Task: estimate the r²SCAN+rVV10 result for a free-standing (001) film of 6 cation layers cut from monoclinic (P21/c) Hf0.5Zr0.5O2 (Hf and Zr in alternate planes, 2×1 cell, bare, doped with 2 Ga for Hf and 1 O vacancy per 53 Å² cell, dopants in the middle layers) (remark: not checked against measurements; the doped film is only metastable).
Answer: solution energy (taking up β-Ga2O3 and giving off monoclinic HfO2) 0.844 eV per Ga